First-principles data

| compound | system | theory | remark | effective correlation energy U for defect charge q = 0 [eV] |
|---|---|---|---|---|
| H_i near the SiO₂/4H-SiC(1-100) interface | site in a-SiO₂ at 1.8 Å from interface no. 2, coordinated by 1 O in the +1 state and by 1 O in the -1 state | r²SCAN | one site in one model; involves a charge that breaks a bond of the interface's own; the H stays a proton, with its electrons on the stack's own atoms; the same calculation in HSE06 missed its lab check | 0.80 |